triclinic CuNiTeSe3O10 in No. 1
functional: r²SCAN+U+rVV10
ΔEf: -0.94 eV per atom

tetragonal Ca4YNi8Si2 in No. 88
functional: r²SCAN
ΔEf: -0.35 eV per atom

CsLiI2 in Cmc21
functional: r²SCAN+rVV10
ΔEf: -1.58 eV per atom

monoclinic ScNb2O6 in No. 14
functional: r²SCAN
ΔEf: -3.12 eV per atom

hexagonal LiGdSn in No. 186
functional: r²SCAN
ΔEf: -0.72 eV per atom

hexagonal Be3TaN3 in No. 187
functional: r²SCANh
ΔEf: -1.24 eV per atom

Y2FeOs3Si4 in P-4m2
functional: r²SCAN
ΔEf: -0.71 eV per atom

tetragonal RbMnAs in No. 129
functional: r²SCAN+rVV10
ΔEf: -0.66 eV per atom

rhombohedral NaBiSn3(PO4)6 in No. 146
functional: r²SCAN+rVV10
ΔEf: -2.17 eV per atom

Cu3HfTa3O12 in P2/c
functional: r²SCAN
ΔEf: -2.49 eV per atom

trigonal TlAgZn14S16 in No. 156
functional: r²SCANh
ΔEf: -0.90 eV per atom

monoclinic InPSe2S2 in No. 4
functional: HSE06+D3
ΔEf: -0.39 eV per atom

NiIn3 in Pnma
functional: r²SCAN
ΔEf: -0.10 eV per atom

tetragonal Hf3Os2Au2 in No. 139
functional: r²SCAN
ΔEf: -0.64 eV per atom

tetragonal TiGeO4 in No. 109
functional: HSE06
ΔEf: -2.40 eV per atom

AgTi2(PO4)3 in R-3c
functional: HSE06
ΔEf: -2.51 eV per atom